PBE run on Ge3Si (Cm), neutral Ge vacancy (site 1 of 9), 36-atom cell finished: mean outward displacement of first-shell atoms from the defect site = -0.268 Å, maximum displacement of a host atom from its unrelaxed position = 0.406 Å
PBEsol run on InGa3P2As2 (Pmm2), neutral Ga vacancy (next to 2 As and 2 P), under +1% of biaxial strain in the (001) plane ({001} on the underlying tetragonal axes), 32-atom cell finished: mean outward displacement of first-shell atoms from the defect site = -0.177 Å, maximum displacement of a host atom from its unrelaxed position = 0.239 Å
PBE run on Hf5Ga3 (P63/mcm), neutral Hf-on-Ga antisite, 32-atom cell finished: mean outward displacement of first-shell atoms from the defect site = 0.015 Å, maximum displacement of a host atom from its unrelaxed position = 0.174 Å
PBE run on tetragonal barium metatitanate, neutral Va_O center (2-fold site), simulation box of 40 atoms finished: mean outward displacement of first-shell atoms from the defect site = 0.176 Å, maximum displacement of a host atom from its unrelaxed position = 0.185 Å
PBE run on Hf2TiSiO8 (Cmm2), neutral O vacancy (site 3 of 4), 24-atom cell finished: mean outward displacement of first-shell atoms from the defect site = 0.058 Å, maximum displacement of a host atom from its unrelaxed position = 0.233 Å
rev-vdW-DF2 run on ordered Ge0.25Si1.75C (P3m1, no. 156), neutral Ge_Si center (site 3 of 7), simulation box of 36 atoms finished: mean outward displacement of first-shell atoms from the defect site = 0.079 Å, maximum displacement of a host atom from its unrelaxed position = 0.082 Å
PBEsol run on HfTaC2 (R-3m, no. 166), neutral Va_Hf center, simulation box of 28 atoms finished: mean outward displacement of first-shell atoms from the defect site = 0.059 Å, maximum displacement of a host atom from its unrelaxed position = 0.083 Å
PBE run on Cu2O (Cmme), neutral Cu vacancy (site 1 of 2), under +2.4% of biaxial strain in the (110) plane, 24-atom cell finished: mean outward displacement of first-shell atoms from the defect site = -0.060 Å, maximum displacement of a host atom from its unrelaxed position = 0.071 Å
PBE run on Sc2AlN3 (P-3m1, no. 164), neutral Va_Al center, simulation box of 48 atoms finished: mean outward displacement of first-shell atoms from the defect site = 0.117 Å, maximum displacement of a host atom from its unrelaxed position = 0.121 Å
rev-vdW-DF2 run on NbWSTe3 (P3m1), neutral W-on-Te antisite (site 1 of 3), 24-atom cell finished: mean outward displacement of first-shell atoms from the defect site = -0.117 Å, maximum displacement of a host atom from its unrelaxed position = 0.130 Å
PBEsol run on ordered LiCl0.5Br0.5 (P3m1, no. 156), neutral Va_Cl center, simulation box of 36 atoms finished: mean outward displacement of first-shell atoms from the defect site = -0.038 Å, maximum displacement of a host atom from its unrelaxed position = 0.144 Å
PBEsol run on ordered Mg0.8Zn0.2O (R-3m, no. 166), neutral Va_O center (site 2 of 3), simulation box of 40 atoms finished: mean outward displacement of first-shell atoms from the defect site = 0.014 Å, maximum displacement of a host atom from its unrelaxed position = 0.016 Å
PBEsol run on ordered Si0.125Ge0.875 (P-43m, no. 215), neutral Va_Ge center (next to 4 Ge), simulation box of 32 atoms finished: mean outward displacement of first-shell atoms from the defect site = -0.405 Å, maximum displacement of a host atom from its unrelaxed position = 0.428 Å
PBEsol run on GaAl2 (C2/m), neutral Ga vacancy, 36-atom cell finished: mean outward displacement of first-shell atoms from the defect site = -0.072 Å, maximum displacement of a host atom from its unrelaxed position = 0.103 Å
r2SCAN run on ordered Si0.875Ge0.125 (Cm, no. 8), neutral Va_Si center (site 7 of 7), simulation box of 32 atoms (remark: doubtful: the cell, or its vacuum, may be too small for this result) finished: mean outward displacement of first-shell atoms from the defect site = 0.196 Å, maximum displacement of a host atom from its unrelaxed position = 0.842 Å
PBEsol run on TiIrO4 (Cmmm), neutral Ir vacancy, 24-atom cell finished: mean outward displacement of first-shell atoms from the defect site = 0.173 Å, maximum displacement of a host atom from its unrelaxed position = 0.257 Å
r2SCAN run on ordered PtGe0.5Si0.5 (Pmc2_1, no. 26), neutral Si_Ge center, simulation box of 32 atoms finished: mean outward displacement of first-shell atoms from the defect site = -0.050 Å, maximum displacement of a host atom from its unrelaxed position = 0.096 Å
PBE+D3(BJ) run on Zn2NCl (P3m1, no. 156), neutral Va_Zn center (3-fold site), biaxially strained by +2% in the (0001) plane (ordered-cell indices), supercell of 36 atoms finished: mean outward displacement of first-shell atoms from the defect site = 0.332 Å, maximum displacement of a host atom from its unrelaxed position = 0.335 Å
r2SCAN run on TiNbCN (R3m, no. 160), neutral Nb_Ti center, simulation box of 28 atoms finished: mean outward displacement of first-shell atoms from the defect site = 0.030 Å, maximum displacement of a host atom from its unrelaxed position = 0.035 Å
PBEsol run on caustic soda (Pbcm, no. 57), neutral Va_O center, simulation box of 24 atoms finished: mean outward displacement of first-shell atoms from the defect site = -1.110 Å, maximum displacement of a host atom from its unrelaxed position = 1.120 Å
PBEsol run on HfTaSi (Pnma, no. 62), neutral Ta_Hf center, simulation box of 24 atoms finished: mean outward displacement of first-shell atoms from the defect site = -0.021 Å, maximum displacement of a host atom from its unrelaxed position = 0.031 Å
PBE run on GeSi2N4 (I-42d), neutral Si-on-Ge antisite, 28-atom cell finished: mean outward displacement of first-shell atoms from the defect site = -0.095 Å, maximum displacement of a host atom from its unrelaxed position = 0.096 Å
PBE run on lithium fluoride, neutral Va_F center, simulation box of 54 atoms finished: mean outward displacement of first-shell atoms from the defect site = 0.045 Å, maximum displacement of a host atom from its unrelaxed position = 0.045 Å
PBE run on Si6C5Ge (P1, no. 1), neutral Ge_C center (site 1 of 5), simulation box of 24 atoms finished: mean outward displacement of first-shell atoms from the defect site = 0.307 Å, maximum displacement of a host atom from its unrelaxed position = 0.380 Å
PBE run on GaInAsSb (R3m, no. 160), neutral Va_As center, simulation box of 28 atoms finished: mean outward displacement of first-shell atoms from the defect site = -0.225 Å, maximum displacement of a host atom from its unrelaxed position = 0.473 Å
PBE+D3(BJ) run on black arsenic, neutral Va_As center, simulation box of 24 atoms finished: mean outward displacement of first-shell atoms from the defect site = -0.428 Å, maximum displacement of a host atom from its unrelaxed position = 0.698 Å
r2SCAN run on GaSc3O6 (R-3), neutral Sc-on-Ga antisite, 40-atom cell finished: mean outward displacement of first-shell atoms from the defect site = 0.072 Å, maximum displacement of a host atom from its unrelaxed position = 0.083 Å
PBE run on Fe2Co2PtNi (P4mm, no. 99), neutral Va_Ni center, simulation box of 24 atoms finished: mean outward displacement of first-shell atoms from the defect site = -0.044 Å, maximum displacement of a host atom from its unrelaxed position = 0.079 Å
r2SCAN run on AgY (Pm-3m), neutral Y-on-Ag antisite, 32-atom cell finished: mean outward displacement of first-shell atoms from the defect site = 0.146 Å, maximum displacement of a host atom from its unrelaxed position = 0.176 Å
PBEsol run on SnPb3SSe2Te (Pmmm, no. 47), neutral Va_Se center, simulation box of 32 atoms finished: mean outward displacement of first-shell atoms from the defect site = -0.074 Å, maximum displacement of a host atom from its unrelaxed position = 0.281 Å
PBE run on Si2CGe (R3m), neutral Ge-on-C antisite, 28-atom cell finished: mean outward displacement of first-shell atoms from the defect site = 0.324 Å, maximum displacement of a host atom from its unrelaxed position = 0.426 Å
r2SCAN run on Cd5Hg2ZnSe8 (P1, no. 1), neutral Va_Se center (site 1 of 8), simulation box of 32 atoms finished: mean outward displacement of first-shell atoms from the defect site = -0.079 Å, maximum displacement of a host atom from its unrelaxed position = 1.268 Å